a-InGaZnO4, In atom (bonded to 6 O; 2.71 Å from the defect) at interstitial H (charge +1; as a hydroxyl; nearest metals In at 2.5 Å, In at 2.7 Å, In at 2.7 Å, Ga at 2.7 Å and Ga at 2.8 Å) by LAK on r2SCAN geometries (remark: such values missed their lab check, which had only other elements; a learned potential made the glass) -> ¹¹⁵In C_Q 100 MHz